Calculated properties

Task: estimate the rev-vdW-DF2 result for Ag incorporated on the Fe sublattice (Ag_Fe) (site 1 of 6) in Co1 Fe6 Ni3 (space group P4mm, No. 99) (16.7% Ag-doped).
Answer: total spin magnetic moment of the cell 16.77 μ_B and max. atomic spin moment m_s 2.717 μ_B

Task: estimate the HSE result for Rh incorporated on the Ge sublattice (Rh_Ge) in α-cristobalite GeO₂ (space group P4₁2₁2, No. 92) (1 out of 8).
Answer: calculated occupied-unoccupied gap 2.377 eV, total spin magnetic moment of the cell 1 μ_B and max. atomic spin moment m_s 0.657 μ_B